{"compound": "short-circuited asymmetric capacitor of tetragonal PbTiO3 (001) (P4mm) on SrRuO3(001) with SrO termination, topped by Au(001)", "system": "17 cation planes thick, ending in TiO2, cubic perovskite SrRuO3 and fcc Au strained to fit the film, abrupt single-domain model, polarized away from the top interface, reached by spontaneous reversal from the opposite polarity, at the interface that the polarization points away from", "method": "r2SCAN+rVV10", "remark": "not checked against measurements; the top electrode is strained by up to 5.7%", "N_contacts/A for O(film)–Au(electrode) [per nm²]": 13.3, "smallest interatomic separation between film-side O and electrode-side Au [angstrom]": 2.31, "average length of interfacial contacts between O atoms of the film and Au atoms of the electrode [angstrom]": 2.31, "N_contacts/A for Ti(film)–Au(electrode) [per nm²]": 26.6, "smallest interatomic separation between film-side Ti and electrode-side Au [angstrom]": 3.21, "average length of interfacial contacts between Ti atoms of the film and Au atoms of the electrode [angstrom]": 3.21}